tetragonal Hg₄SnSe₄Te in I4̄m2 was studied in r²SCAN, where its D(E) averaged from about 0.2 eV below to about 0.2 eV above E_F equals 0.188 states/eV per atom.